First-principles data

Task: estimate the harmonic transition-state theory on optB88-vdW//rev-vdW-DF2 result for the detachment of a ligand from Ir(acac)3* to form Ir(acac)2* and acac* on the (100) facet of iridium (acac: acetylacetonate) (remark: the same calculation in rev-vdW-DF2 missed its lab check on barriers; DFT didn't follow the whole path).
Answer: log10 of the forward rate coefficient in s⁻¹ at 200 °C -4.3, log10 of the forward rate coefficient in s⁻¹ at 300 °C -1.3, log10 of the forward rate coefficient in s⁻¹ at 400 °C 0.8, log10(k_rev/s⁻¹) at 300 °C, per site at unit coverages -20.0 and base-10 logarithm of the reactive sticking coefficient at 300 °C 0.0

Q: What does harmonic transition-state theory on RPBE//rev-vdW-DF2 give for the elementary step HCOOH* → COOH* + H* on (CH3)3CN-covered Mo(110) with 2.9 preadsorbed (CH3)3CN per nm² (lateral cell area: 1.75 nm²) (remark: the reactant is unbound in this method, so this means little)?
A: The log10 of the forward rate coefficient in s⁻¹ at 200 °C is 13.0, the log10 of the forward rate coefficient in s⁻¹ at 300 °C is 13.1 and the log10 of the forward rate coefficient in s⁻¹ at 400 °C is 13.1.

Q: What does harmonic transition-state theory on rev-vdW-DF2 give for the surface reaction CH3F_ads → CH3_ads + F_ads on single-crystal Rh(100) (remark: this method missed its lab check on barriers; a lower path, on which other bonds change too, may exist)?
A: The log10 of the forward rate coefficient in s⁻¹ at 200 °C is -0.6, the log10 of the forward rate coefficient in s⁻¹ at 300 °C is 1.8, the log10 of the forward rate coefficient in s⁻¹ at 400 °C is 3.5, the log10(k_rev/s⁻¹) at 300 °C, per site at unit coverages is -4.1 and the base-10 logarithm of the reactive sticking coefficient at 300 °C is -10.5.

Q: What does harmonic transition-state theory on optB88-vdW//rev-vdW-DF2 give for the reaction Ru(C6H6)(tmm)* → Ru(tmm)* + C6H6* on Ru(0001) precovered with 10.1 O per nm² (1.59 nm² cell, tmm: trimethylenemethane) (remark: the same calculation in rev-vdW-DF2 missed its lab check on clean surfaces' barriers; the path may rise further; only an estimate, as no saddle converged; may be too fast, as any rise to the separated fragments isn't counted)?
A: The log10 of the forward rate coefficient in s⁻¹ at 200 °C is 6.3, the log10 of the forward rate coefficient in s⁻¹ at 300 °C is 7.5, the log10 of the forward rate coefficient in s⁻¹ at 400 °C is 8.3 and the log10 of the unblocked reaction probability per gas-surface encounter at 300 °C (no blocking by the layer) is -0.3.